First-principles data

compound, symmetry, theory, result
Sr3Fe2O4Cl2, I4/mmm, r2SCAN+U and HSE06, ε_inf 3.93; ionic dielectric constant ε_ion 8.55; refractive index 1.98; double refraction 0.054; reflectivity below the band gap 0.109; α_e 21.6 Å³ per formula unit
Mn1 O6 Sc2 V1, No. 1, HSE06, ε_inf 4.90; refractive index 2.21; double refraction 0.151; reflectivity below the band gap 0.143; α_e 15.0 Å³ per formula unit
BaAg2SnSe2S2, C2, r2SCAN and r2SCAN+rVV10, ε_inf 6.66; ionic dielectric constant ε_ion 5.50; refractive index 2.58; double refraction 0.265; reflectivity below the band gap 0.195; α_e 32.7 Å³ per formula unit
F5 La1 Mn1, No. 15, HSE06, ε_inf 2.13; refractive index 1.46; double refraction 0.019; reflectivity below the band gap 0.035; α_e 7.92 Å³ per formula unit
Mg3BiSb, P-1, HSE06, ε_inf 9.49; refractive index 3.08; double refraction 0.014; reflectivity below the band gap 0.260; α_e 26.6 Å³ per formula unit
cascandite (CaScSi3O8(OH)), -, HSE06, ε_inf 2.77; refractive index 1.66; double refraction 0.042; reflectivity below the band gap 0.062; α_e 15.3 Å³ per formula unit
F15 Fe1 Zr3, No. 167, HSE06, ε_inf 2.62; refractive index 1.62; double refraction 0.001; reflectivity below the band gap 0.056; α_e 19.1 Å³ per formula unit
Ag2MnF6, P-3, HSE06, ε_inf 3.32; refractive index 1.82; double refraction 0.017; reflectivity below the band gap 0.085; α_e 12.2 Å³ per formula unit
CuMnP2O7, C2, HSE06, ε_inf 3.13; refractive index 1.77; double refraction 0.125; reflectivity below the band gap 0.077; α_e 12.2 Å³ per formula unit
Na2Ge2S5, Cmcm, r2SCAN, ε_inf 4.12; ionic dielectric constant ε_ion 5.82; refractive index 2.03; double refraction 0.029; reflectivity below the band gap 0.116; α_e 26.9 Å³ per formula unit
La4 O1 Se6 V1, No. 186, r2SCAN and PBEsol+U, ε_inf 8.69; ionic dielectric constant ε_ion 12.9; refractive index 2.95; double refraction 0.040; reflectivity below the band gap 0.244; α_e 50.4 Å³ per formula unit
As2 Ge3 P1, No. 12, HSE06, ε_inf 11.6; refractive index 3.40; double refraction 0.271; reflectivity below the band gap 0.298; α_e 25.5 Å³ per formula unit